DFT results

At the rev-vdW-DF2 level, the decomposition of adsorbed MoO2Br to adsorbed MoO2 and adsorbed Br on the silicon-terminated (10-11) face of hexagonal MoSi2 (remark: this method missed its lab check) shows an intrinsic activation energy of the surface step, from the adsorbed reactant of 0.58 eV.
According to ωB97M-V//ωB97X-D3(BJ), the gas-phase dissociative electron attachment e⁻ + nHexNH2 → NH2CH2CH2CH2CH2⁻ + C2H5 (parent molecule: hexylamine) (remark: not checked against measurements) has a reaction threshold energy from thermochemistry at 0 K of 3.49 eV.
According to r2SCAN-D4/SMD//B3LYP-D4 with no outer waters, [Pb(NH3)3(H2O)2]^2+ + NH3 <=> [Pb(NH3)4(H2O)]^2+ + H2O (aqueous) (remark: the same calculation in ωB97M-V/SMD missed its lab check; the method's mean absolute error on like measurements is 8.8 log units) has a log10 of the stability constant at 25 °C of 0.7.
At the r2SCAN level, an O atom (neighbours Ga at 1.86 Å (which has 4 O), Ga at 1.88 Å (4 O), In at 2.20 Å (5 O); 2.41 Å from the defect) at an O vacancy (charge +2; the missing O was bonded to 2 Ga and 1 Zn; nearest metals Ga at 1.6 Å, Zn at 1.9 Å, Zn at 2.5 Å, Ga at 2.8 Å and Zn at 3.1 Å) in InGaZnO4 (amorphous) (remark: not checked against measurements; a learned potential made the glass; includes a lasting rearrangement of the glass; without the cell's charged background, about 0.2 eV higher per unit of positive charge; with the core hole its sign may differ) shows an initial-state O 1s core-level shift (CLS) from the mean O binding energy in the defect-free film of 0.41 eV and an O 1s BE shift (initial state only, same atom, defective minus pristine) of 1.45 eV.